Task: estimate the r²SCAN+rVV10//rev-vdW-DF2 result for SiCl4 adsorbed on Ru/Si-terminated CsCl-type RuSi(110) precovered with 6.2 CO per nm² (surface cell area 0.97 nm²) (remark: the same calculation in rev-vdW-DF2 missed its lab check on clean surfaces).
Answer: adsorption energy E_ads (negative = bound) -0.62 eV and adsorption energy difference from the bare surface (positive if weaker) -0.10 eV

Q: What does PBEsol on r²SCAN+rVV10 geometries give for a Pca2_1 HfO2 (010) slab in vacuum (2 cation layers) (polarization along c, H2O adsorbed on both sides, 2 per side per 26 Å² surface cell) (remark: the same calculation in r2SCAN+rVV10 missed its lab check)?
A: The surface formation energy (mean of both faces, relative to the crystal and free H2O at 0 K) is -0.18 J/m2.

Task: estimate the DFT-HSE06 result for the F_O–H_i complex in MgO (Fm-3m) (charge +1, spin 1/2, about C3v symmetry, nucleus: Mg with 1 H at 1.90 Å and 5 O at 1.99 to 2.16 Å, 1.9 Å from the atom with the most spin, mean of 3 alike) (remark: this charge is never the stable one; the isotropic part lacks core polarization).
Answer: smallest-magnitude principal value of the ²⁵Mg hyperfine tensor 0.87 MHz, ²⁵Mg HFC principal component Aii (middle in magnitude) 1.00 MHz and ²⁵Mg principal hyperfine coupling constant of largest magnitude -1.78 MHz

Task: estimate the PBEsol on r²SCAN geometries result for an O vacancy (1.9 Å into the amorphous Ta2O5 from the electrode's outer plane; nearest its centre are O at 1.8 Å, Ti at 2.2 Å and Ta at 2.4 Å) in a stack of metal-insulator-metal stack (amorphous Ta2O5, TiN(001) electrodes, O excess of 5.2 atoms/nm²) (remark: atoms' shifts narrowly missed their lab check; one small model of the interface; a lower structure may be missing).
Answer: change in O 1s binding energy on introducing the defect (initial-state model, single atom, higher in value of 2 kinds of site 3.0 Å from the defect centre) 0.20 eV, defect-induced initial-state O 1s CLS of a single atom at 3.1 Å from the centre of the defect 0.03 eV, defect-induced initial-state N 1s CLS of a single atom at 3.1 Å from the centre of the defect 0.17 eV, defect-induced initial-state Ti 2p CLS of a single atom at 3.2 Å from the centre of the defect 0.00 eV, defect-induced initial-state Ti 2p CLS of a single atom at 3.3 Å from the centre of the defect 0.03 eV and defect-induced initial-state O 1s CLS of a single atom at 3.3 Å from the centre of the defect 0.02 eV

Task: estimate the DFT-r2SCAN result for the Sc_Si–V_Si complex in 4H-SiC (on two quasi-cubic Si lattice sites, total spin moment 1 μB in the 0 charge state and 2 μB in the -1 charge state) (remark: the same atoms are lower as another defect; the spin is unsure; may be a broken-symmetry spin state; such values missed their lab check).
Answer: Franck–Condon shift dFC in charge state 0, from the geometry of charge state -1 0.41 eV, dimensionless Huang–Rhys coupling constant S for the defect relaxing in charge state 0 from its charge -1 geometry 6.1, effective vibrational quantum ħΩ at charge 0 along the generalized coordinate Q between charge states 0 and -1 59 meV, Franck–Condon shift dFC in charge state -1, from the geometry of charge state 0 0.35 eV, dimensionless Huang–Rhys coupling constant S for the defect relaxing in charge state -1 from its charge 0 geometry 6.0 and effective vibrational quantum ħΩ at charge -1 along the generalized coordinate Q between charge states 0 and -1 49 meV

Q: What does r²SCAN with half a core hole give for an O atom (neighbours Zn at 1.87 Å (which has 4 O), Ga at 1.93 Å (5 O), In at 2.09 Å (5 O)) in a-InGaZnO4 (cooling rate 3 K/ps) (pristine structure from quench run 5, 1 eV line broadening, absolute energy scale set by the measured peak of ZnO) (remark: such values missed their lab check; a learned potential made the glass)?
A: The O K-edge onset energy (σ = 0.25 Mb) is 531.24 eV, the E_centroid (O K-edge XAS, 528–548 eV) is 539.08 eV, the O K-edge XANES peak energy (peak 1 of 3) is 534.9 eV, the energy of the 2nd of 3 maxima in the oxygen K-edge X-ray absorption spectrum is 539.8 eV and the hν at O K-edge XAS peak 3 of 3 is 543.8 eV.

Task: estimate the r²SCAN on HSE06 geometries result for S on O's site next to interstitial Cu in α-quartz SiO2 (P3221) (charge 0, spin 1/2, about C1 symmetry, nucleus: Cu with 2 O at 2.15 to 2.22 Å, 1 S at 2.22 Å and 1 Si at 2.26 Å, part of the defect and with the most spin) (remark: transition-metal guests' couplings missed their lab check; this charge is never the stable one; the orbital term is left out, and may be large).
Answer: ⁶³Cu anisotropic hyperfine constant b (A∥ = a + 2b) 68.9 MHz

Q: What does DFT-PBEsol give for the band of the antisymmetric B-H stretch of BH2 bonded to B and N (2 modes per cell) at the reacting site after the step N-H* + B2H6 → N-B2H5* + H2 on β-Si3N4(0001) with 6.0 NH2/nm² and 6.0 NH/nm² (cell area 1.5 nm²) (remark: such values missed their lab check in r2SCAN+rVV10; the product may have lower forms)?
A: The intensity-weighted harmonic frequency ΣI_iω_i/ΣI_i is 2536 cm^-1.